the gas-phase dissociative electron attachment e⁻ + CoCl2(NMe3) → CoCl(NMe3) + Cl⁻
functional: B2GP-PLYP-D3(BJ)//ωB97X-D3(BJ)
remark: not checked against measurements; spin-contaminated
thermochemical threshold energy at 0 K: 0.02 eV

superlattice of alternating rutile TiO2 and HfO2 layers in the (100) orientation, alternating 3 and 1 cation layers, zero stress, space group P2, axes of the ideal rutile cell
functional: LDA
remark: not checked against measurements; undoped rutile TiO2 comes out much too soft
mean polar displacement of Ti along a: 0.000 Å
mean polar displacement of Ti along b: 0.000 Å
mean polar displacement of Ti along c: 0.087 Å

CH3Cl adsorbed on the Al-terminated RuAl(100) surface
functional: rev-vdW-DF2
shortest bond from adsorbate Cl to surface Al: 2.69 Å
longest C-H bond length within the adsorbate: 1.10 Å
C-Cl bond length within the adsorbate: 1.81 Å

amorphous InGaZnO4 of low density (5.53 g/cm³), Zn atom (bonded to 5 O at 1.94 to 2.23 Å), defect-free, quenched sample 2
functional: r²SCAN
remark: such values missed their lab check; a learned potential made the glass
quadrupole coupling C_Q of ⁶⁷Zn: 16.1 MHz
field-gradient asymmetry η: 0.85